DFT results

formula, symmetry, method, remark, result
Sc3GeO, Pm-3m, r²SCAN, -, ΔHf -1.63 eV atom⁻¹
epsilon-Co3N, -, r²SCAN, doubtful: the result may have an error that comes from the set-up or the analysis, frequency of the lowest Γ-point optical mode (negative values denote imaginary frequencies) -673.2 cm-1